According to DFT (r2SCAN), Ag<sub>2</sub>Ga<sub>3</sub>Y<sub>2</sub> [Cmcm] has an average atomic basin volume of yttrium from Bader analysis of 16.8 Å³, an average atomic basin volume of silver from Bader analysis of 22.0 Å³ and an average atomic basin volume of gallium from Bader analysis of 21.9 Å³.
At the DFT (r2SCAN) level, NiPt<sub>3</sub> [Cmmm] shows an average atomic basin volume of nickel from Bader analysis of 10.3 Å³ and an average atomic basin volume of platinum from Bader analysis of 15.8 Å³.
According to DFT (r2SCAN), CrB-type RuTh has an average atomic basin volume of thorium from Bader analysis of 22.5 Å³ and an average atomic basin volume of ruthenium from Bader analysis of 22.1 Å³.
According to r2SCAN+rVV10, Ca<sub>5</sub>Ge<sub>2</sub>Sb<sub>2</sub> [Cmce] has an average atomic basin volume of calcium from Bader analysis of 15.5 Å³, an average atomic basin volume of germanium from Bader analysis of 39.2 Å³ and an average atomic basin volume of antimony from Bader analysis of 50.6 Å³.
At the r2SCAN+rVV10 level, F<sub>4</sub>O<sub>2</sub>RbTc [P-42<sub>1</sub>m] shows an average atomic basin volume of rubidium from Bader analysis of 26.6 Å³, an average atomic basin volume of technetium from Bader analysis of 8.4 Å³, an average atomic basin volume of oxygen from Bader analysis of 18.2 Å³ and an average atomic basin volume of fluorine from Bader analysis of 16.5 Å³.
At the DFT (r2SCAN) level, Lu<sub>7</sub>Ni<sub>2</sub>Te<sub>2</sub> [Imm2] shows an average atomic basin volume of lutetium from Bader analysis of 19.3 Å³, an average atomic basin volume of nickel from Bader analysis of 29.8 Å³ and an average atomic basin volume of tellurium from Bader analysis of 36.4 Å³.
According to DFT (r2SCAN), As<sub>2</sub>CaPd<sub>4</sub> [P4<sub>2</sub>/mnm] has an average atomic basin volume of calcium from Bader analysis of 13.5 Å³, an average atomic basin volume of palladium from Bader analysis of 17.6 Å³ and an average atomic basin volume of arsenic from Bader analysis of 18.6 Å³.
According to r2SCAN+rVV10, C<sub>6</sub>H<sub>4</sub>BO<sub>2</sub>Br [C2/c] has an average atomic basin volume of carbon from Bader analysis of 10.1 Å³, an average atomic basin volume of hydrogen from Bader analysis of 6.5 Å³, an average atomic basin volume of boron from Bader analysis of 2.6 Å³, an average atomic basin volume of oxygen from Bader analysis of 16.5 Å³ and an average atomic basin volume of bromine from Bader analysis of 37.9 Å³.